Ba4BiTe2Br [#139] by GAM => Debye temperature from elastic constants 153.4 K